Q: What does DFT (PBEsol) give for a nearest-neighbor B_Si–V_Si pair in 4H-silicon carbide (space group P6₃mc, no. 186) (at the global minimum of its migration energy profile) (remark: a rival form or path lies close; the pair may not be bound; the supercell may bias an open shell's anisotropy; not checked against measurements)?
A: The lowest principal value of the force dipole tensor at defect charge q = -2, Fermi level at the top of the valence band (positive when it dilates the crystal) is -10.4 eV, the intermediate principal component of the defect elastic dipole in charge state -2, Fermi energy at the valence-band maximum, positive for a defect that expands the host is -5.9 eV and the P1 in the -2 charge state for EF = Ev (elastic dipole principal values ordered P1 ≥ P2 ≥ P3, positive for dilatation of the crystal) is -1.1 eV.

Task: estimate the r2SCAN meta-GGA result for a nearest-neighbor C_N–Li_Al pair in aluminum nitride (AlN) (ground-state structure at each charge state q) (remark: not checked against measurements).
Answer: lowest principal value of the force dipole tensor at defect charge q = -1, Fermi level at the top of the valence band (positive when it dilates the crystal) -4.4 eV, intermediate principal component of the defect elastic dipole in charge state -1, Fermi energy at the valence-band maximum, positive for a defect that expands the host 15.8 eV and P1 in the -1 charge state for EF = Ev (elastic dipole principal values ordered P1 ≥ P2 ≥ P3, positive for dilatation of the crystal) 15.8 eV

Q: What does r2SCAN meta-GGA give for a nearest-neighbor As_Si–C_Si pair in silicon (Si) (ground-state structure at each charge state q)?
A: The lowest principal value of the force dipole tensor at defect charge q = -1, Fermi level at the top of the valence band (positive when it dilates the crystal) is -16.8 eV, the intermediate principal component of the defect elastic dipole in charge state -1, Fermi energy at the valence-band maximum, positive for a defect that expands the host is -16.8 eV and the P1 in the -1 charge state for EF = Ev (elastic dipole principal values ordered P1 ≥ P2 ≥ P3, positive for dilatation of the crystal) is 3.9 eV.

Q: What does HSE06 hybrid DFT give for a nearest-neighbor C_O–F_O pair in beta-gallium oxide (space group C2/m, no. 12) (ground-state structure at each charge state q) (remark: not checked against measurements)?
A: The lowest principal value of the force dipole tensor at defect charge q = +1, Fermi level at the top of the valence band (positive when it dilates the crystal) is -2.8 eV, the intermediate principal component of the defect elastic dipole in charge state +1, Fermi energy at the valence-band maximum, positive for a defect that expands the host is 12.0 eV and the P1 in the +1 charge state for EF = Ev (elastic dipole principal values ordered P1 ≥ P2 ≥ P3, positive for dilatation of the crystal) is 14.0 eV.

Task: estimate the HSE06 hybrid DFT result for a nearest-neighbor N_O–V_O pair in m-hafnium oxide (at the global minimum of its migration energy profile) (remark: a rival form or path lies close; not checked against measurements).
Answer: lowest principal value of the force dipole tensor at defect charge q = -1, Fermi level at the top of the valence band (positive when it dilates the crystal) -1.5 eV, intermediate principal component of the defect elastic dipole in charge state -1, Fermi energy at the valence-band maximum, positive for a defect that expands the host -1.1 eV and P1 in the -1 charge state for EF = Ev (elastic dipole principal values ordered P1 ≥ P2 ≥ P3, positive for dilatation of the crystal) 4.5 eV

Task: estimate the HSE06 hybrid DFT result for a nearest-neighbor V_Hf–Hᵢ pair in HZO (HfZrO₄) (space group Pc, no. 7) (ordered alloy, lowest-energy configuration for each charge state) (remark: not checked against measurements).
Answer: lowest principal value of the force dipole tensor at defect charge q = -3, Fermi level at the top of the valence band (positive when it dilates the crystal) 3.2 eV, intermediate principal component of the defect elastic dipole in charge state -3, Fermi energy at the valence-band maximum, positive for a defect that expands the host 12.4 eV and P1 in the -3 charge state for EF = Ev (elastic dipole principal values ordered P1 ≥ P2 ≥ P3, positive for dilatation of the crystal) 14.4 eV

Task: estimate the r2SCAN meta-GGA result for Mg on Si's site in alpha-quartz SiO2 (space group P3221) (in its lowest form at each charge) (remark: not checked against measurements).
Answer: lowest principal value of the force dipole tensor at defect charge q = -2, Fermi level at the top of the valence band (positive when it dilates the crystal) 0.9 eV, intermediate principal component of the defect elastic dipole in charge state -2, Fermi energy at the valence-band maximum, positive for a defect that expands the host 1.7 eV and P1 in the -2 charge state for EF = Ev (elastic dipole principal values ordered P1 ≥ P2 ≥ P3, positive for dilatation of the crystal) 7.7 eV

Q: What does HSE06 hybrid DFT give for a Ge_Al center in α-alumina (ground-state structure at each charge state q) (remark: not checked against measurements)?
A: The lowest principal value of the force dipole tensor at defect charge q = -1, Fermi level at the top of the valence band (positive when it dilates the crystal) is 9.3 eV, the intermediate principal component of the defect elastic dipole in charge state -1, Fermi energy at the valence-band maximum, positive for a defect that expands the host is 26.0 eV and the P1 in the -1 charge state for EF = Ev (elastic dipole principal values ordered P1 ≥ P2 ≥ P3, positive for dilatation of the crystal) is 26.0 eV.